| Compound | Symmetry | Case | Method | Remark | Result |
|---|---|---|---|---|---|
| B5N4As | Imm2 | zinc dopant on a boron site (next to 3 N), on 1 of 25 sublattice sites | DFT-PBEsol | - | a 2.708 angstrom; b 13.90 angstrom; unit cell dimension c 3.891 angstrom; mean distance between the dopant and its 3 nearest neighbours 1.878 angstrom; atomic volume change ΔΩ/Ω0 2.318 % |
| Sc4Rh2PdZn | R-3m | neutral Rh-on-Pd antisite, 32-atom cell, from the pure elements | DFT-HSE06 | doubtful: it includes the strain energy of another functional's geometry | E_f -0.49 eV |
| Cd3SSeTe | Cc | bismuth dopant on a tellurium site, on 1 of 6 sublattice sites | MS1 | doubtful | total magnetic moment per cell 0.291 μB; highest spin moment of any atom 0.073 μB |
| C | Fd-3m | (111) surface, 6.2 Å film, hydrogen-capped | DFT-r2SCAN | - | electron affinity 0.53 eV |